Simulation summary

- LaPdSn (P-62m), (10-10) surface, 13.1 Å film: rev-vdW-DF2 DOS within ~0.2 eV of E$_F$ 0.531 states/eV per atom
- Ag: SOGGA DOS within ~0.4 eV of E$_F$ 0.274 states/eV per atom
- Ir$_5$Cr, film with its surfaces parallel to the (10-10) planes, film thickness ca. 12 Å, Miller–Bravais indices {11-20} in the hexagonal parent, Ni substitution at the outermost Ir positions: PBEsol calculated bandgap 0.00 eV
- Zn$_2$CaRb$_2$Se$_4$ (C2/m): PBEsol (remark: without LO-TO splitting) ω$_{max}$(Γ) 245 cm-1
- In2Ti2O7 (C2/m): PBEsol E$_{form}$ -2.45 eV/atom
- Ag2In3 (C2/m), (100) surface, 9.0 Å film: HSEsol (remark: doubtful: it includes the strain energy of another functional's geometry) surface energy per unit area 0.49 J m-2
- ZnPd$_3$La$_2$Ge$_4$ (C222), point defect Cu$_\text{Ge}$ (site 2 of 3), on 1 of 12 sublattice sites: PBEsol DOS within ~0.4 eV of E$_F$ 0.431 states/eV per atom
- BaPdAg2 (R-3m), (11-20) surface, 4.6 Å film: r2SCAN calculated bandgap 0.00 eV